PET-MAD, on structures that it relaxed and DFT didn't run on LaThNiN [Cmcm], (010) surface (remark: on the La side of (010), C next to La, H to La and Ni) finished: energy of CH4's fragments side by side by a learned potential, which relaxed the structures = -0.72 eV
PET-MAD, on structures that it relaxed and DFT didn't run on TcGa2Al [P42/mnm], (111) face (remark: on (111), C next to Al and Tc, H to Tc) finished: energy of CH4's fragments side by side by a learned potential, which relaxed the structures = -0.24 eV
PET-MAD, on structures that it relaxed and DFT didn't run on wurtzite InP [P63mc], (21-30) surface (remark: on (21−30), nearest to In and P) finished: energy of CH4's fragments side by side by a learned potential, which relaxed the structures = 1.11 eV
PET-MAD, on structures that it relaxed and DFT didn't run on Ti5Re3Ru [I4mm], (110) surface (remark: on (110), C next to Re and Ti, H to Re, Ru and Ti) finished: energy of CH4's fragments side by side by a learned potential, which relaxed the structures = -1.73 eV
PET-MAD, on structures that it relaxed and DFT didn't run on Ce3Y5O13 [R-3], (40-41) face (remark: on (40−41), C next to Y, H to O) finished: energy of CH4's fragments side by side by a learned potential, which relaxed the structures = 0.26 eV